DFT results

[r²SCAN] CuMoZr2 (110) surface [P4/mmm, no. 123], thickness t = 9.4 Å: calculated band gap = 0.00 eV
[r²SCAN] AgF2H [R-3m]: lattice constant a = 3.678 Å, lattice constant c = 14.23 Å, density = 4.390 g/cm³, mean distance to the nearest neighbour = 1.467 Å, shortest distance between two atoms = 1.138 Å
[r²SCAN] AlGa6As5Sb2 [P1, no. 1]: calculated gap between filled and empty levels = 0.019 eV
[GGA-PBEsol] ScNbO4 [C2/c], (110) surface, 9.0 Å film: surface energy = 0.92 J/m2
[vdW-DF3-opt1] Ca3YPt4 [I4/mmm], neutral Pt vacancy, 32-atom cell (remark: doubtful): density of states within about 0.4 eV of the Fermi level = 0.344 states/eV per atom
[r²SCAN] In2Ti4Hf2C [I4/mmm, no. 139]: formation energy = -0.40 eV/atom
[EAM (force field)] Cu2Au [I4/mmm, no. 139]: volume = 13.4 Å³/atom
[HSE] scheelite-type LuVO4 [I41/a], (101) surface, 9.0 Å film: ionization potential = 7.11 eV
[PET-OMat-S (machine-learned potential)] MoTiV2O8 [Cmm2, no. 35] (remark: without LO-TO splitting): highest zone-center phonon = 794 cm-1
[GGA-PBEsol] Al2GaAuLa, thin (100)-oriented layer, approximately 9 Å in thickness, {100}-oriented in the parent tetragonal frame, zinc in place of the outermost aluminum: mean distance to the nearest neighbour = 2.669 Å, height between the outermost atoms = 6.615 Å, distance from a replaced site to the nearest atom of the rest of the film = 2.573 Å
[WC] SnRh3 (100) surface [I4/mmm, no. 139], thickness t = 7.9 Å: work function = 4.61 eV
[HSEsol] Y2NiZn [Fm-3m]: density of states within about 0.4 eV of the Fermi level = 0.506 states/eV per atom, shear modulus (Hill average) = 34.74 GPa, Young's modulus (Hill average) = 90.89 GPa, elastic constant C11 = 130.5 GPa, elastic constant C12 = 53.23 GPa, elastic constant C44 = 32.37 GPa
[DFT-LDA] Ag10FeCu5 [Cm], close pair: density of states within about 0.4 eV of the Fermi level = 0.382 states/eV per atom, spin polarisation near the Fermi level = -25.91 %, net spin moment of the cell = 5.372 μB, largest spin moment on one atom = 2.742 μB
[r²SCAN] diindium trisulfide (10-10) surface [R-3c, no. 167], thickness t = 3.8 Å: electron affinity = 4.34 eV
[PET-OMat-S (machine-learned potential)] Mg3Ni4P4 [C2/m], neutral Mg vacancy (6-fold site), 33-atom cell, from the pure elements: formation energy = 1.24 eV
[PET-OMAD-S (machine-learned potential)] Ga5InAsSb5 [P3m1, no. 156], Se_Sb (site 1 of 5), 1 out of 20: substitution energy = -0.42 eV
[GGA-PBEsol] Ge2SnSiO8 [Imm2, no. 44]: density = 5.983 g/cm³, mean distance to the nearest neighbour = 1.849 Å, lattice constant a = 6.254 Å, lattice constant b = 6.372 Å, lattice constant c = 5.852 Å, mean distance from Si to its 6 nearest neighbours = 1.823 Å
[r²SCAN] antiperovskite SnSr3O, Ag_Sr, 1 out of 24: lattice constant a = 5.141 Å, mean distance from the doped site to its 2 nearest neighbours = 2.837 Å, change in volume per atom = -0.381 %
[GGA-PBEsol] Ag3MnS4 [I-42m, no. 121]: elastic constant C13 = 66.13 GPa, elastic constant C33 = 75.42 GPa, elastic constant C44 = 12.66 GPa, largest spin moment on one atom = 1.891 μB, Poisson's ratio (Hill average) = 0.428, longitudinal speed of sound in a polycrystal = 4.120 km/s
[r²SCAN] W2Cr3VMn2O16 [Imm2, no. 44] (remark: not the ground state): spin polarisation near the Fermi level = 97.55 %, largest spin moment on one atom = 3.748 μB, energy of mixing from MnCr2WO8 and MnV2WO8 in the Cmmm structure = -9.943 meV/atom
[GGA-PBEsol] SnBaO2 [Pmmn, no. 59] (remark: doubtful): electron effective mass = 0.95 m_e
[r²SCAN] SnZnAg2S3Te [P1, no. 1], I_Te, 1 out of 5: substitution energy = 0.05 eV
[r²SCAN] ZnLaC [C2/m, no. 12], Ga_Zn, 1 out of 8: lattice constant a = 7.738 Å, lattice constant b = 4.018 Å, lattice constant c = 8.119 Å, mean distance from the doped site to its 3 nearest neighbours = 2.446 Å, change in volume per atom = 0.105 %
[r²SCAN+SOC] AuPdYMg (110) surface [F-43m, no. 216], thickness t = 7.2 Å: work function = 3.47 eV
[vdW-DF2] SnCdPb3S5 (11-20) surface [R3m, no. 160], thickness t = 8.2 Å: electron affinity = 3.61 eV
[r²SCAN+rVV10] MgZrCo2 [Fm-3m], (110) surface, 8.6 Å film: surface energy = 2.30 J/m2
[HSE] Fe2NbZrAsP [Pmn2_1, no. 31]: density of states within about 0.4 eV of the Fermi level = 0.433 states/eV per atom
[mBEEF] In4Pd2Sc3 [P-6, no. 174], Sc_Pd (q = 0) (next to 3 In and 6 Sc), periodic cell with 27 atoms: density of states within about 0.4 eV of the Fermi level = 0.513 states/eV per atom
[r²SCAN] Ni9LaMg2 [R-3m, no. 166]: lattice constant a = 4.867 Å, lattice constant c = 23.52 Å [measured: a = 4.938, c = 23.836 Å (PuNi3 type)]
[PET-OMat-S+D3(BJ) (machine-learned potential)] SrBa2SeO6 (110) surface [Fm-3m, no. 225], thickness t = 11.8 Å: surface energy = 1.29 J/m2
[r²SCAN] Cd3MgSe2Te2 [P3m1, no. 156], Te_i (q = 0), periodic cell with 48 atoms: largest shift of a host atom = 1.742 Å
[r²SCAN] Cu2MgSe2 (10-11) surface [R-3m, no. 166], thickness t = 10.0 Å: electron affinity = 4.11 eV